Calculated properties

We ran ωB97M-V/SMD//B3LYP-D4 on the first intermediate in the aqueous cleavage of the Si-Si bond of SiF3-SiH2CH3 (a cluster model of carbon-doped silicon) by HF2⁻ (3 further explicit waters, etchant at 1 mol/L, associative path; at this point: adduct) and found that its Si-Si Wiberg bond order (bond to the leaving group) is 0.89, its intrinsic atomic orbital charge on the central Si is 1.67 e and its intrinsic atomic orbital charge on the leaving Si is 0.51 e. When an ordered monolayer of the carboxylic acid C8H8O2 (R-COOH → RCOO* + H*, R = benzyl, H* on a surface anion) on clean GaN(10-10) (2.43 molecules per nm², 2 per cell) is calculated with r2SCAN+rVV10 on rev-vdW-DF2 geometries (remark: not checked against measurements), the reaction energy per molecule (from the uncoated surface and the gas, negative if favourable) is -4.26 eV.